| Crystal | Space group | Case | Theory | Remark | Result |
|---|---|---|---|---|---|
| half-Heusler LuNiBi | - | - | PBE+U | doubtful | G_Hill 49.70 GPa; modulus of elasticity (Hill average) 124.4 GPa; elastic stiffness c11 163.3 GPa; elastic stiffness c12 43.52 GPa; elastic stiffness c44 43.87 GPa; Voigt-Reuss-Hill Poisson ratio ν_VRH 0.252 |
| K1 Na1 Nb1 O6 Ta1 | R3, #146 | - | SevenNet-l3i5 (machine-learned potential) | doubtful | G_Hill 29.28 GPa; modulus of elasticity (Hill average) 81.98 GPa; elastic stiffness c11 229.2 GPa; elastic stiffness c12 107.5 GPa; elastic stiffness c13 86.59 GPa; elastic stiffness c33 214.4 GPa |
| ZrCo6Ge3Si3 | P-6m2 | - | MACE-MPA-0 (machine-learned potential) | - | G_Hill 100.1 GPa; modulus of elasticity (Hill average) 255.6 GPa; elastic stiffness c11 302.8 GPa; elastic stiffness c12 117.9 GPa; elastic stiffness c13 105.6 GPa; elastic stiffness c33 477.9 GPa |
| Br3 Cs1 Sn1 | Pm3̄m, #221 | on the lattice of CsSnI3 | r2SCAN meta-GGA | - | G_Hill 5.94 GPa; modulus of elasticity (Hill average) 14.06 GPa; elastic stiffness c11 17.67 GPa; elastic stiffness c12 2.24 GPa; elastic stiffness c44 4.99 GPa |